Calculated properties

Compound	Space group	System	measured	Method	Result
SrNiCl$_6$	R$\bar{3}$m	-	-	DFT-r2SCAN	mass per unit volume 3.059 g/cm3; nearest-neighbor distance averaged over all atoms 2.327 angstrom; unit-cell parameter c 7.365 angstrom; mean first-shell distance at the Cl site 2.231 angstrom
fluorite CeO$_2$	-	ε$_{biax}$ = -1% in the (001) plane	unstrained CeO2 (Fm-3m): density = 7.3 g/cm³ (given as specific gravity)	DFT-r2SCAN	mass per unit volume 7.221 g/cm3; nearest-neighbor distance averaged over all atoms 2.343 angstrom; minimum distance from O to its nearest neighbors 2.343 angstrom; maximum distance from O to its first-shell neighbors 2.343 angstrom; ε$_{zz}$ (z normal to the (001) plane) 0.603 %
Mg$_2$LaNbO$_6$	R3	-	-	DFT-r2SCAN	mass per unit volume 5.216 g/cm3; nearest-neighbor distance averaged over all atoms 2.020 angstrom; unit cell dimension a 5.389 angstrom; unit-cell parameter c 14.29 angstrom; average nearest-neighbor distance at the 6-coordinate La site 2.490 angstrom
Ca$_2$PbWO$_6$	C2/m	-	-	DFT-HSE06	mass per unit volume 6.593 g/cm3; nearest-neighbor distance averaged over all atoms 2.050 angstrom; unit cell dimension a 9.979 angstrom; unit-cell parameter b 5.844 angstrom; unit-cell parameter c 5.750 angstrom; conventional-cell β 121.6 °
Hf$_4$CN$_3$	Cmmm	-	-	DFT-r2SCAN	mass per unit volume 13.60 g/cm3; nearest-neighbor distance averaged over all atoms 2.260 angstrom; unit cell dimension a 6.426 angstrom; unit-cell parameter b 9.082 angstrom; unit-cell parameter c 3.214 angstrom; average nearest-neighbor distance at the 6-coordinate Hf site 2.272 angstrom
LaLuO3	Pmn21	-	-	DFT-r2SCAN	mass per unit volume 8.623 g/cm3; nearest-neighbor distance averaged over all atoms 2.274 angstrom; unit cell dimension a 3.403 angstrom; unit-cell parameter b 6.097 angstrom; unit-cell parameter c 13.43 angstrom; average distance between La and its 6 nearest neighbours 2.466 angstrom
Ti$_2$FeIr$_2$CuGa$_2$	P$\bar{4}$m2	-	-	DFT-r2SCAN	mass per unit volume 11.30 g/cm3; nearest-neighbor distance averaged over all atoms 2.592 angstrom; unit cell dimension a 4.241 angstrom; unit-cell parameter c 6.038 angstrom; average nearest-neighbor distance at the 8-coordinate Fe site 2.597 angstrom
Ni$_4$PdPt$_3$	I4/mmm	-	-	DFT-r2SCAN	mass per unit volume 14.69 g/cm3; nearest-neighbor distance averaged over all atoms 2.619 angstrom; unit cell dimension a 5.412 angstrom; unit-cell parameter c 7.152 angstrom; average nearest-neighbor distance at the 12-coordinate Ni site 2.648 angstrom
HfSeS	P3m1	3:3 superlattice	-	r2SCAN+D3(BJ)	mass per unit volume 6.784 g/cm3; nearest-neighbor distance averaged over all atoms 2.591 angstrom; unit cell dimension a 3.683 angstrom; unit-cell parameter c 18.10 angstrom; average distance between S and its 3 nearest neighbours 2.544 angstrom; average distance between Se and its 3 nearest neighbours 2.653 angstrom
Ca$_2$YGa$_3$	P4/mmm	-	-	DFT-r2SCAN	mass per unit volume 4.408 g/cm3; nearest-neighbor distance averaged over all atoms 3.114 angstrom; unit cell dimension a 3.618 angstrom; unit-cell parameter c 10.88 angstrom; mean first-shell distance at the Ga site 3.292 angstrom
Ti$_4$Al	I4/m	-	-	DFT-r2SCAN	mass per unit volume 4.316 g/cm3; nearest-neighbor distance averaged over all atoms 2.796 angstrom; unit cell dimension a 6.514 angstrom; unit-cell parameter c 3.961 angstrom; average nearest-neighbor distance at the 12-coordinate Ti site 2.878 angstrom
Ca2Zn2SeS3	C2	-	-	DFT-r2SCAN	mass per unit volume 3.470 g/cm3; nearest-neighbor distance averaged over all atoms 2.451 angstrom; unit cell dimension a 10.55 angstrom; unit-cell parameter b 6.625 angstrom; unit-cell parameter c 6.582 angstrom; conventional-cell β 126.6 °
TaAuPtPd	I$\bar{4}$m2	-	-	DFT-r2SCAN	mass per unit volume 17.75 g/cm3; nearest-neighbor distance averaged over all atoms 2.783 angstrom; unit cell dimension a 3.936 angstrom; unit-cell parameter c 8.205 angstrom; average nearest-neighbor distance at the 12-coordinate Au site 2.823 angstrom
CuTlO$_2$	R$\bar{3}$m	-	-	DFT-PBEsol	mass per unit volume 8.156 g/cm3; nearest-neighbor distance averaged over all atoms 1.920 angstrom; unit cell dimension a 3.482 angstrom; unit-cell parameter c 17.44 angstrom; average nearest-neighbor distance at the 6-coordinate Tl site 2.298 angstrom
Pb$_3$SrO$_4$	Cmmm	-	-	DFT-HSE06	mass per unit volume 9.130 g/cm3; nearest-neighbor distance averaged over all atoms 2.575 angstrom; unit cell dimension a 7.367 angstrom; unit-cell parameter b 10.39 angstrom; unit-cell parameter c 3.674 angstrom; average distance between Pb and its 6 nearest neighbours 2.616 angstrom
BeZn$_2$S$_2$Te	P3m1	-	-	DFT-r2SCAN	mass per unit volume 4.435 g/cm3; nearest-neighbor distance averaged over all atoms 2.276 angstrom; unit cell dimension a 3.877 angstrom; unit-cell parameter c 9.535 angstrom; average nearest-neighbor distance at the 4-coordinate Be site 2.256 angstrom